Calculated properties

- C6H24I2N4O2 in P2_1/c: r2SCAN+rVV10 electron density of states mass 1.3 m_e, effective density of conduction states at 300 K 3.6e+19 per cm³, distance to the next conduction band 0.04 eV, hole mass 2.1 m_e, hole density of states mass 5.9 m_e, effective density of valence states at 300 K 3.6e+20 per cm³
- K2ScNpSe4 in P2/m: r2SCAN+rVV10 electron density of states mass 0.61 m_e, effective density of conduction states at 300 K 1.2e+19 per cm³, distance to the next conduction band of its spin 0.06 eV, distance to the conduction bottom of the other spin 0.17 eV, hole mass 0.74 m_e, hole density of states mass 1.3 m_e
- Ba2Lu2O5 in P4/mmm: r²SCAN electron density of states mass 0.70 m_e, effective density of conduction states at 300 K 1.5e+19 per cm³, distance to the next conduction band 2.85 eV, hole mass 1.8 m_e, hole density of states mass 6.8 m_e, effective density of valence states at 300 K 4.4e+20 per cm³
- Rb2Ag2PdCl6 in C2/m: r2SCAN+rVV10 electron density of states mass 7.1 m_e, effective density of conduction states at 300 K 4.7e+20 per cm³, distance to the next conduction band 2.36 eV, hole mass 2.7 m_e, hole density of states mass 3.4 m_e, effective density of valence states at 300 K 1.6e+20 per cm³
- C12H28O4P2S4 in P-1: r2SCAN+rVV10 electron density of states mass 17 m_e, effective density of conduction states at 300 K 1.7e+21 per cm³, distance to the next conduction band 1.21 eV, hole density of states mass 20 m_e, effective density of valence states at 300 K 2.2e+21 per cm³, distance to the next valence band 0.36 eV
- CsLiZrBr6 in P-31c: r2SCAN+rVV10 electron density of states mass 9.4 m_e, effective density of conduction states at 300 K 7.2e+20 per cm³, distance to the next conduction band 0.00 eV, hole mass 6.1 m_e, hole density of states mass 14 m_e, effective density of valence states at 300 K 1.3e+21 per cm³
- C22H30MgN4O12 in P-1: r2SCAN+rVV10 electron density of states mass 10 m_e, effective density of conduction states at 300 K 8e+20 per cm³, distance to the next conduction band 0.06 eV, hole mass 8.5 m_e, hole density of states mass 9.7 m_e, effective density of valence states at 300 K 7.6e+20 per cm³
- C3H9Br3P2 in P2_1/c: r2SCAN+rVV10 electron density of states mass 3.2 m_e, effective density of conduction states at 300 K 1.5e+20 per cm³, distance to the next conduction band 0.00 eV, hole mass 2.1 m_e, hole density of states mass 4.1 m_e, effective density of valence states at 300 K 2.1e+20 per cm³
- Ba4SbTe2I in P2/m: r2SCAN+rVV10 electron density of states mass 0.50 m_e, effective density of conduction states at 300 K 8.8e+18 per cm³, distance to the next conduction band 1.28 eV, hole mass 0.56 m_e, hole density of states mass 0.75 m_e, effective density of valence states at 300 K 1.6e+19 per cm³
- Ba2InSbO in P2_1/m: r2SCAN+rVV10 electron density of states mass 0.27 m_e, effective density of conduction states at 300 K 3.5e+18 per cm³, distance to the next conduction band 0.39 eV, hole mass 0.54 m_e, hole density of states mass 1.2 m_e, effective density of valence states at 300 K 3.4e+19 per cm³
- Ba5P2OSe in Cmc21: r2SCAN+rVV10 electron density of states mass 0.45 m_e, effective density of conduction states at 300 K 7.6e+18 per cm³, distance to the next conduction band 0.71 eV, hole mass 0.75 m_e, hole density of states mass 0.86 m_e, effective density of valence states at 300 K 2e+19 per cm³
- Ba2Cu2ThS5 in C2/m: r²SCAN electron density of states mass 0.67 m_e, effective density of conduction states at 300 K 1.4e+19 per cm³, distance to the next conduction band 0.80 eV, hole mass 1.4 m_e, hole density of states mass 1.7 m_e, effective density of valence states at 300 K 5.6e+19 per cm³
- LaZnAsSe in R-3m: r2SCAN+rVV10 electron density of states mass 0.46 m_e, effective density of conduction states at 300 K 7.9e+18 per cm³, distance to the next conduction band 1.27 eV, hole mass 0.85 m_e, hole density of states mass 1.4 m_e, effective density of valence states at 300 K 4.2e+19 per cm³
- Y3ReO8 in P2_1/c: r²SCAN electron density of states mass 3.1 m_e, effective density of conduction states at 300 K 1.4e+20 per cm³, distance to the next conduction band 0.04 eV, hole mass 10 m_e, hole density of states mass 11 m_e, effective density of valence states at 300 K 9e+20 per cm³
- ordered In0.5Al0.5P in I-42d: r²SCAN electron density of states mass 0.45 m_e, effective density of conduction states at 300 K 7.7e+18 per cm³, distance to the next conduction band 0.34 eV, hole mass 0.57 m_e, hole density of states mass 1.2 m_e, effective density of valence states at 300 K 3.3e+19 per cm³
- Rb2NiAuO4 in Cm: r2SCAN+U electron density of states mass 28 m_e, effective density of conduction states at 300 K 3.7e+21 per cm³, distance to the next conduction band of its spin 0.18 eV, hole mass 3.2 m_e, hole density of states mass 5.8 m_e, effective density of valence states at 300 K 3.5e+20 per cm³
- Cs2Cd2Te2S in C2/m: r2SCAN+rVV10 electron density of states mass 0.99 m_e, effective density of conduction states at 300 K 2.5e+19 per cm³, distance to the next conduction band 0.61 eV, hole mass 0.88 m_e, hole density of states mass 1.3 m_e, effective density of valence states at 300 K 3.7e+19 per cm³
- K3Ce3NpS8 in R-3m: r2SCAN+rVV10 electron density of states mass 9.5 m_e, effective density of conduction states at 300 K 7.4e+20 per cm³, distance to the next conduction band of its spin 0.00 eV, distance to the conduction bottom of the other spin 0.76 eV, hole density of states mass 21 m_e, effective density of valence states at 300 K 2.4e+21 per cm³
- ZnSb2O6 in P-31m: r²SCAN electron density of states mass 0.26 m_e, effective density of conduction states at 300 K 3.3e+18 per cm³, distance to the next conduction band 3.97 eV, hole mass 3.4 m_e, hole density of states mass 11 m_e, effective density of valence states at 300 K 9e+20 per cm³
- demartinite (K2SiF6): r²SCAN electron density of states mass 0.55 m_e, effective density of conduction states at 300 K 1e+19 per cm³, distance to the next conduction band 1.70 eV, hole mass 19 m_e, hole density of states mass 25 m_e, effective density of valence states at 300 K 3.1e+21 per cm³
- NaMgIrH4 in P2_1/m: r²SCAN electron density of states mass 0.95 m_e, effective density of conduction states at 300 K 2.3e+19 per cm³, distance to the next conduction band 0.18 eV, hole mass 0.53 m_e, hole density of states mass 0.85 m_e, effective density of valence states at 300 K 2e+19 per cm³
- CsSr2AtO6 in R3: r²SCAN electron density of states mass 1.0 m_e, effective density of conduction states at 300 K 2.7e+19 per cm³, distance to the next conduction band 3.90 eV, hole mass 9.0 m_e, hole density of states mass 7.4 m_e, effective density of valence states at 300 K 5.1e+20 per cm³
- C20H23N3O6S2 in P1: r2SCAN+rVV10 electron density of states mass 9.1 m_e, effective density of conduction states at 300 K 6.9e+20 per cm³, distance to the next conduction band 0.64 eV, hole mass 2.3 m_e, hole density of states mass 4.1 m_e, effective density of valence states at 300 K 2.1e+20 per cm³
- SrAg2SnSeS3 in P1: r2SCAN+rVV10 electron density of states mass 0.30 m_e, effective density of conduction states at 300 K 4.1e+18 per cm³, distance to the next conduction band 1.35 eV, hole mass 0.42 m_e, hole density of states mass 0.46 m_e, effective density of valence states at 300 K 7.9e+18 per cm³
- NaFe(SeO3)2 in Pnma: r2SCAN+U electron density of states mass 16 m_e, effective density of conduction states at 300 K 1.5e+21 per cm³, distance to the next conduction band of its spin 0.00 eV, hole mass 4.5 m_e, hole density of states mass 7.2 m_e, effective density of valence states at 300 K 4.9e+20 per cm³
- CsBiBeS3 in P2_1/m: r2SCAN+rVV10 electron density of states mass 1.0 m_e, effective density of conduction states at 300 K 2.6e+19 per cm³, distance to the next conduction band 0.88 eV, hole mass 1.4 m_e, hole density of states mass 3.7 m_e, effective density of valence states at 300 K 1.8e+20 per cm³
- RbPb2CeCl8 in P2/m: r2SCAN+U electron density of states mass 13 m_e, effective density of conduction states at 300 K 1.1e+21 per cm³, distance to the next conduction band of its spin 0.00 eV, distance to the conduction bottom of the other spin 0.48 eV, hole density of states mass 20 m_e, effective density of valence states at 300 K 2.3e+21 per cm³
- Na2PmAcTe4 in P2/m: r2SCAN+rVV10 electron density of states mass 0.72 m_e, effective density of conduction states at 300 K 1.5e+19 per cm³, distance to the next conduction band 0.07 eV, hole mass 0.92 m_e, hole density of states mass 2.4 m_e, effective density of valence states at 300 K 9.5e+19 per cm³
- AlPSe4 in P222: r2SCAN+rVV10 electron density of states mass 4.5 m_e, effective density of conduction states at 300 K 2.4e+20 per cm³, distance to the next conduction band 0.10 eV, hole mass 1.5 m_e, hole density of states mass 1.5 m_e, effective density of valence states at 300 K 4.4e+19 per cm³
- ε-InSe in P-6m2: r2SCAN+rVV10 electron density of states mass 0.12 m_e, effective density of conduction states at 300 K 1.1e+18 per cm³, distance to the next conduction band 1.04 eV, hole mass 0.30 m_e, hole density of states mass 0.67 m_e, effective density of valence states at 300 K 1.4e+19 per cm³; vs measured: InSe (hexagonal): hole mass = 0.5 m_e (in the basal plane)
- RbGdTeS in R3m: r2SCAN+rVV10 electron density of states mass 1.7 m_e, effective density of conduction states at 300 K 5.5e+19 per cm³, distance to the next conduction band of its spin 0.00 eV, hole mass 0.77 m_e, hole density of states mass 1.6 m_e, effective density of valence states at 300 K 5.2e+19 per cm³
- NaLi2CeCl6 in R3: r2SCAN+U electron density of states mass 42 m_e, effective density of conduction states at 300 K 6.8e+21 per cm³, distance to the next conduction band of its spin 0.00 eV, distance to the conduction bottom of the other spin 0.83 eV, hole density of states mass 29 m_e, effective density of valence states at 300 K 3.9e+21 per cm³